| Formula | Symmetry | Case | Method | Remark | Result |
|---|---|---|---|---|---|
| α-cristobalite SiO2(101) with 4.9 single silanols per nm² | - | N atom (in C4H11N2Sb; bonded to 2 C and Sb; accepting an H bond from O) of the adsorbed product of the step O-Sb(NMe2)2* + H → O-Sb(NMe2)(NMeCH2)* + H2 (earlier: Sb(NMe2)3 binds at O-H and loses NMe2 as HNMe2), coverage 0.61 per nm² | PBEsol ΔSCF on r2SCAN+rVV10 geometries | not checked against measurements; the product may have lower forms; less sure, as electrons probably drifted into a level that the hole pulls down | core-level N 1s binding-energy shift (relative to N bonded to 2 C and Sb in gaseous Sb(NMe2)3) 0.81 eV |
| clean GaN(10-10) surface | - | Cl atom (bonded to Cl) of intact adsorbed Cl2, surface coverage 1.01 nm⁻² | r2SCAN on r2SCAN+rVV10 geometries | at best metastable, as a reacted form is lower | ground-state Bader charge of Cl -0.24 e |
| ScAl | Pm-3m | rhenium replacing aluminum ($\mathrm{Re_{Al}}$), rich limits from the elemental reference phases or the onset of spontaneous vacancy formation, neglecting secondary compound phases | RPBE on r2SCAN geometries | not checked against measurements | heat of solution of bulk rhenium at the Sc-rich limit -0.96 eV; heat of solution of bulk rhenium at the Al-rich limit -0.09 eV |
| zircon-type ZrSiO$_4$ | - | vacancy–hydrogen defect pair ($\mathrm{Va_{Zr}}$–$\mathrm{H_{i}}$), charge -1, atom: O with 1 O at 1.49 Å, 1 Si at 1.71 Å and 1 Zr at 2.39 Å, 2.3 Å from the defect | r2SCAN ΔSCF | such values missed their lab check; less sure, as charge may have moved towards the hole | O 1s BE shift vs. pristine crystal 2.11 eV; screening contribution to the O 1s binding-energy shift with respect to the pristine crystal -0.17 eV |
| amorphous ternary oxide containing gallium and zinc in a mole ratio of 5 to 1 | - | Zn atom (neighbours O at 1.90, 1.95 and 1.98 Å; nearest metal Ga at 3.02 Å; 2.55 Å from the defect) at interstitial H (charge +1; as a hydroxyl; nearest metals Ga at 2.3 Å, Ga at 2.5 Å, Zn at 2.6 Å, Ga at 2.6 Å and Zn at 3.1 Å) | r2SCAN | such values missed their lab check; a learned potential made the glass | zinc-67 quadrupolar coupling C_Q 37.5 MHz; EFG tensor asymmetry 0.29 |
| TiSi$_2$ | Cmcm | indium replacing titanium ($\mathrm{In_{Ti}}$), rich limits from the elemental reference phases or the onset of spontaneous vacancy formation, neglecting secondary compound phases | r2SCAN | not checked against measurements | heat of solution of bulk indium at the Ti-rich limit 5.67 eV; heat of solution of bulk indium at the Si-rich limit 4.26 eV |
| bare Ru(0001) | - | band of the umbrella of CH3 bonded to C (4 modes per cell) at the reacting site after the step SiH3(NiPr2) → SiH3* + NiPr2*, 1.0 nm² cell | r2SCAN+rVV10 | such values missed their lab check in r2SCAN+rVV10; the product may have lower forms | harmonic vibrational frequency of the band's lowest mode 1364 1/cm; maximum harmonic wavenumber among the band's modes 1394 1/cm |
| cubic BAs | F-43m | scandium replacing boron ($\mathrm{Sc_{B}}$), spin-polarized, total moment 1 μB at charge state +1 and 0 μB at charge state 0 | HSE06 | it has rearranged away from the named sites; such values missed their lab check | effective harmonic phonon energy of the q = +1 potential energy curve in the +1/0 configuration coordinate diagram 17 meV; reorganization energy in charge state 0, from the optimized geometry of charge state +1 0.41 eV; S (q = 0, from the q = +1 geometry) 22; effective harmonic phonon energy of the q = 0 potential energy curve in the +1/0 configuration coordinate diagram 18 meV; emission linewidth at 0 K for electron capture by the +1 charge state 0.09 eV |
| HfZrO$_4$ | Pc | carbon–fluorine defect pair ($\mathrm{C_{O}}$–$\mathrm{F_{O}}$), polar orthorhombic phase, Hf and Zr in alternate (001) planes, charge -2, spin 1/2, on the O site with 1 Hf and 2 Zr at a mean 2.11 Å and the O site with 2 Hf and 2 Zr at a mean 2.19 Å, about C1 symmetry, nucleus: F with 2 Zr at 2.14 to 2.37 Å and 1 Hf at 2.27 Å, part of the defect, 2.14 Å from the atom with the most spin | r2SCAN on HSE06 geometries | - | net unpaired spin inside the atomic Voronoi polyhedron 0.016 electrons |
| InGaZnO$_4$ | P2/m | nitrogen–vacancy defect pair ($\mathrm{N_{O}}$–$\mathrm{Va_{In}}$), Ga and Zn ordered in rows, charge -1, spin 1/2, on the In site with 6 O at a mean 2.19 Å and the O site with 1 Ga and 3 In at a mean 2.15 Å, about C1 symmetry, nucleus: O with 2 Ga at 1.88 to 1.95 Å and 2 Zn at 2.00 to 2.25 Å, 2.72 Å from the atom with the most spin | DD-PBE0 on HSE06 geometries | this charge is never the stable one | a$_{iso}$(¹⁷O) -15.6 MHz; anisotropic ¹⁷O hyperfine coupling constant b (A∥ = a + 2b) -4.60 MHz; ¹⁷O nuclear quadrupole coupling e²Qq/h 4.52 MHz; net unpaired spin inside the atomic Voronoi polyhedron 0.026 electrons |
| alpha-Al$_2$O$_3$ | - | carbon–hafnium defect pair ($\mathrm{C_{O}}$–$\mathrm{Hf_{Al}}$), charge +1, atom: C with 1 O at 1.73 Å, 3 Al at 1.97 to 2.01 Å and 1 Hf at 2.17 Å, part of the defect | r2SCAN ΔSCF | such values missed their lab check; less sure, as charge may have moved towards the hole | C 1s binding energy minus that of carbon substituting for aluminum in charge state +1 -8.46 eV; core-hole screening contribution to the C 1s binding-energy shift with respect to substitutional C_Al with charge +1 -0.67 eV |
| Co_4 on β-Si$_3$N$_4$(10-10) (4.5 NH$_2$ nm⁻² and 4.5 NH nm⁻²) | - | adsorbed without reacting with the surface | rev-vdW-DF2 | the same calculation in r2SCAN+rVV10 missed its lab check; may include a change of the surface itself; an atom lies within the surface; the flat form isn't level | energy of the non-flat (heaped or upright) geometry referenced to the flat-lying geometry 0.02 eV |
| pristine silver (100) surface | - | recoil ejection of Ag from the surface, outermost Ag atom (8 Ag–Ag bonds to the surface) given a recoil energy of 3.781 eV along the outward normal, 1.33 nm² cell, 0 K, single trajectory | r2SCAN molecular dynamics | - | atomic-sphere magnetic moment of the Ag at t = 204.38 fs 0.00 μB; atomic-sphere magnetic moment of the Ag at t = 264.38 fs 0.29 μB |
| MoSi$_2$ | - | (3 3 -2) face, C11b structure, unreconstructed, vicinal to (110), lowest-energy step termination in PBEsol at midway chemical potentials, least-coordinated atom Si with 5 neighbours, 1 extra Si atom per period beyond the crystal and terraces | LDA on rescaled PBEsol geometries | not checked against measurements | surface formation energy (chemical potentials midway between the pure elements' limits) 2.5 J/m² |
| excess Bi atom in non-crystalline WSi$_2$ | - | largest-void insertion with ionic relaxation, mean of the per-site values | r2SCAN | a learned potential made the glass | Q$_B$(Bi) at the TS of the lowest-E$_a$ hop 0.15 e; volume of the Bader basin of Bi at the easiest hop's saddle 21.4 Å3; local magnetic moment of Bi at the transition state of the lowest-barrier jump 0 μB; closest-atom distance from Bi at the transition state of the lowest-barrier diffusion hop 2.65 angstrom |
| wurtzite AlN | P63mc | Na on Al's site, charge +2, spin 1, about C3v symmetry, nucleus: Al with 4 N at 1.89 Å, 6.08 Å from the atom with the most spin | r2SCAN on HSE06 geometries | the ground state is unsure; may be spin-contaminated | ²⁷Al quadrupolar coupling constant 0.71 MHz; net unpaired spin inside the atomic Voronoi polyhedron 0.004 electrons |
| reaction SiOC(CH3)(CHC(CH3)(O))* → acac* + Si* on Sc/Si-terminated ScSi(010) (axes c < a < b) | - | acac: acetylacetonate | optB88-vdW//rev-vdW-DF2 | not checked against measurements | ΔE$_{rxn}$ (species adsorbed separately) -0.88 eV |
| the gas-phase protolysis CrO2Cl2 + (CH3)3CNH2 → CrO2((CH3)3CNH)Cl + HCl | - | - | transition-state theory with Eckart tunneling on ωB97M-V//ωB97X-D3(BJ) | this method missed its lab check on rates | base-10 logarithm of the high-pressure-limit probability of reaction per collision at 100 °C -11.7; base-10 logarithm of the high-pressure-limit probability of reaction per collision at 200 °C -10.5; base-10 logarithm of the high-pressure-limit probability of reaction per collision at 300 °C -9.8; base-10 logarithm of the high-pressure-limit probability of reaction per collision at 400 °C -9.2 |
| Ge(100)-(2×1), with one H on each dimer atom, after replacing 6.3 H per nm² by F | - | 1.28 nm² cell | rev-vdW-DF2//r2SCAN+rVV10 | r2SCAN+rVV10 missed its lab check on level shifts | vacuum level shift relative to the unmodified surface, referenced to the electrostatic potential deep in the slab 2.31 eV |
| Si(110) with a monolayer of H (one on each outermost Si atom) | - | etch step (*Si)(*SiH)2Si• + Br2(g) → (*Si)(*SiH)2SiBr + Br(g) (the dangling bond taking Br from Br2), 1.25 nm² surface cell | r2SCAN+rVV10 | without the halogen atom's spin-orbit coupling | ZPVE term in ΔE$_r$ (sep. reactants → sep. products) 0.01 eV |
| Mn_3 on clean RuAl(110) | - | lowest-energy geometry found, no chemical reaction with the support | RPBE | the same calculation in r2SCAN+rVV10 missed its lab check | energy gain per atom on clustering of isolated adatoms (positive if clustering is favorable) 0.09 eV; ΔE for detaching one adatom to infinite separation on the surface 0.15 eV; E$_b$ = (E$_{slab}$ + n E$_{atom}$ − E$_{cluster}$/slab)/n 3.05 eV |
| *CH$_3$CHCHCH$_2$ → *CH$_2$CHCHCH$_2$ + *H over Rh(100) | - | - | optB88-vdW//rev-vdW-DF2 | the same calculation in rev-vdW-DF2 missed its lab check | activation energy from the adsorbed reactant 0.38 eV |
| ferroelectric orthorhombic HfO$_2$ | - | tantalum–yttrium defect pair ($\mathrm{Ta_{Hf}}$–$\mathrm{Y_{Hf}}$), charge -1, spin 1/2, about C1 symmetry, nucleus: Hf with 7 O at 2.03 to 2.24 Å, 3.39 Å from the atom with the most spin | r2SCAN on HSE06 geometries | the electron may be partly the host's own | net unpaired spin inside the atomic Voronoi polyhedron 0.009 electrons |
| aqueous Si-N bond rupture in the Si(OSiH$_3$)(NH$_2$)$_2$-NHSiH$_3$ cluster model of Si oxynitride with H$_3$PO$_4$ and H$_3$O⁺ as co-reactants | - | 3 additional explicit water molecules, 1 M preassociated etchant, associative pathway | B3LYP-D4/C-PCM | this method missed its lab check; probably overstates the barrier, as another protonated group would leave first; ωB97M-V's Si-N barriers are far below those from measured etch rates | Gibbs free energy increase at 25 °C between the two points that define the ωB97M-V barrier 48.4 kJ/mol |
| amorphous Ga-Zn oxide (Ga:Zn = 1:1) | - | O atom (neighbours Ga at 1.93 Å (which has 5 O), Zn at 2.00 Å (5 O), Zn at 2.01 Å (4 O), Zn at 2.06 Å (4 O)), defect-free, quenched sample 2, 1 eV broadening, energy scale calibrated to ZnO's measured peak | LAK with a full core hole on r2SCAN geometries | such values missed their lab check; a learned potential made the glass | leading-edge position of the O K-edge XAS at σ$_{abs}$ = 0.25 Mb 532.32 eV; center of mass of the O K-edge XAS spectrum between 528 and 548 eV 538.86 eV; O K-edge XAS peak position (1st of 3 peaks) 534.5 eV; O K-edge NEXAFS peak energy (2nd peak out of 3) 536.9 eV; position of the 3rd of 3 oxygen K-edge X-ray absorption peaks 543.7 eV |
| InAl$_7$N$_8$ | Cm | cerium replacing indium ($\mathrm{Ce_{In}}$), ordered alloy | DD-RSH-CAM | a further charge may be stable; not checked against measurements | lowest stable defect charge state 0.00 e |
| Ge$_4$Se$_3$S | P-1 | bromine replacing sulfur ($\mathrm{Br_{S}}$), ordered alloy | r2SCAN+rVV10 | - | shortest Br–Ge separation, defect charge +1 2.66 angstrom; displacement of Br from the lattice site in charge state +1 0.04 angstrom |
| Cu | Fm-3m | ordered alloy with Nb substituting for 1 of 16 Cu atoms, neutral Cu$_{15}$Nb cell with Im-3m symmetry, [110] tension, lateral contraction and shears free to relax | r2SCAN | - | length of the most stretched Cu–Cu bond at 10% tensile strain 2.851 angstrom |
| amorphous phase of In-Ga-Zn-O with 10:1:1 cation stoichiometry | - | 11 O atoms (those within 4 Å of the defect) at an O vacancy (charge +2; the missing O was bonded to 3 In and 1 Zn; nearest metals In at 2.0 Å, Zn at 2.2 Å, In at 2.2 Å, In at 2.9 Å and Zn at 3.1 Å) | r2SCAN | not checked against measurements; a learned potential made the glass; includes a lasting rearrangement of the glass; without the cell's charged background, about 0.2 eV higher per unit of positive charge | average defect-induced change in the initial-state O 1s binding energy of the same atoms 0.27 eV |
| silicon dangling bond back-bonded to three N atoms with an S atom added, near the interface of SiO$_2$ on Si$_3$N$_4$ | - | 6.8 Å from interface 1 on the amorphous Si$_3$N$_4$ side | TASK | one site in one model; one charge is only metastable; the glass itself may hold the carrier; a lower structure may be missing; the passivant doesn't stay bonded at the defect; the defect moves or rebonds away from this site; its rebonding leaves an atom further out short of a bond; the same calculation in HSE06 missed its lab check | (+4/+3) charge transition level above the VBM of amorphous Si$_3$N$_4$ -0.67 eV |
| the aqueous cleavage of the Si-N bond of SiF3-NHSiH3 (a cluster model of silicon nitride) by OH⁻ | - | 6 further explicit waters, etchant at 1 mol/L, a second alternative to the lowest path found, associative path | ωB97M-V/SMD//B3LYP-D4 | this method missed its lab check; ωB97M-V's Si-N barriers are far below those from measured etch rates | largest free energy barrier at 25 °C measured from the reactants or any preceding minimum 65.4 kJ/mol |
| CuAu-I ordered InGaAs$_2$ | P-4m2 | sulfur–zinc defect pair ($\mathrm{S_{As}}$–$\mathrm{Zn_{Ga}}$), In and Ga in alternate (001) planes (the real alloy is mostly random), charge 0, atom: As with 1 Ga at 2.46 Å, 1 Zn at 2.46 Å and 2 In at 2.60 Å, 2.5 Å from the defect | HSE06 ΔSCF on r2SCAN geometries | such values missed their lab check; one k-point can split like atoms by about 0.3 eV | As 3d BE shift vs. pristine crystal -0.26 eV |